{"formula": "Sc6C", "sg": "P-31m", "xc": "HSE", "enthalpy of formation [eV/atom]": -0.20}
{"formula": "Nb2AuAl3", "sg": "R-3m", "xc": "DFT-LDA", "remark": "doubtful: it includes the strain energy of another functional's geometry", "enthalpy of formation [eV/atom]": -0.45}
{"formula": "Li3NbS2Se2", "sg": "No. 9", "case": "Cc ordering, 53% unlike pairs", "xc": "GGA-PBEsol", "enthalpy of formation [eV/atom]": -1.04}
{"formula": "Al2B2PAs3", "sg": "No. 8", "xc": "GGA-PBEsol", "enthalpy of formation [eV/atom]": -0.07}
{"formula": "Nb3Ru5Cu4", "sg": "No. 47", "xc": "r2SCAN+rVV10", "enthalpy of formation [eV/atom]": -0.11}
{"formula": "Ba2OSe", "sg": "No. 129", "xc": "SevenNet-0 (machine-learned potential)", "enthalpy of formation [eV/atom]": -2.27}
{"formula": "alpha-ferric oxide", "xc": "r²SCAN", "enthalpy of formation [eV/atom]": -1.54, "experiment": "formation enthalpy = -196.5 kcal/mol, or -1.7042 eV/atom (α, 298 K)"}
{"formula": "TaNb3Au8", "sg": "Immm", "xc": "SevenNet-0 (machine-learned potential)", "enthalpy of formation [eV/atom]": -0.09}
{"formula": "Cs2Na2Mg4Sb3As", "sg": "No. 107", "xc": "PET-OMAD-S (machine-learned potential)", "enthalpy of formation [eV/atom]": -0.55}
{"formula": "La3Pt2CuIn3", "sg": "No. 189", "xc": "HSE", "enthalpy of formation [eV/atom]": -0.94}
{"formula": "MgTaRh2", "sg": "No. 123", "xc": "optPBE-vdW", "enthalpy of formation [eV/atom]": -0.57}
{"formula": "Cd3Mg3SSe5", "sg": "No. 156", "xc": "WC", "remark": "doubtful: it includes the strain energy of another functional's geometry", "enthalpy of formation [eV/atom]": -0.91}
{"formula": "LaTlS2", "sg": "No. 166", "xc": "r²SCAN", "enthalpy of formation [eV/atom]": -1.76}
{"formula": "NiCu2", "sg": "No. 65", "xc": "GGA-PBEsol", "enthalpy of formation [eV/atom]": 0.02}
{"formula": "CuPtNiGa", "sg": "No. 129", "xc": "mBEEF", "remark": "doubtful: it includes the strain energy of another functional's geometry", "enthalpy of formation [eV/atom]": -0.33}
{"formula": "Y4SnGeSe2", "sg": "No. 10", "xc": "vdW-DF3-opt2", "enthalpy of formation [eV/atom]": -1.41}
{"formula": "WFePt6", "sg": "P4/mmm", "xc": "r²SCAN", "enthalpy of formation [eV/atom]": -0.26}
{"formula": "cadmium fluoride", "case": "two-dimensional crystal", "xc": "r²SCAN", "enthalpy of formation [eV/atom]": -2.34}
{"formula": "LiAlSe2", "sg": "I4/mcm", "xc": "PBEsol+D3(BJ)", "remark": "doubtful: it includes the strain energy of another functional's geometry", "enthalpy of formation [eV/atom]": -0.94}
{"formula": "Ba2CoAgN", "sg": "P4/mmm", "xc": "HSE", "remark": "doubtful: it includes the strain energy of another functional's geometry", "enthalpy of formation [eV/atom]": -0.20}
{"formula": "NbRuFeIn", "sg": "No. 216", "xc": "LAK", "enthalpy of formation [eV/atom]": 0.02}
{"formula": "CaFeRhP2", "sg": "I-4m2", "xc": "MACE-MPA-0 (machine-learned potential)", "enthalpy of formation [eV/atom]": -0.89}
{"formula": "FeCo6Pd", "sg": "Pmm2", "xc": "HSE", "remark": "doubtful: it includes the strain energy of another functional's geometry", "enthalpy of formation [eV/atom]": -0.03}
{"formula": "HfZrTi2V2Ru2", "sg": "No. 115", "xc": "MS-PBEl", "remark": "doubtful: it includes the strain energy of another functional's geometry", "enthalpy of formation [eV/atom]": -0.37}